InGaZnO<sub>4</sub> in the amorphous state, O atom (bonded to 2 In and 1 Zn; 3.20 Å from the defect) at an O vacancy (charge +2; the missing O was bonded to 2 In, 1 Ga and 1 Zn; nearest metals Zn at 2.5 Å, In at 2.5 Å, Ga at 2.7 Å, In at 2.8 Å and Zn at 3.1 Å)
functional: HSE06 on r2SCAN geometries
remark: such values missed their lab check; a learned potential made the glass
quadrupole coupling C_Q of ¹⁷O: 5.70 MHz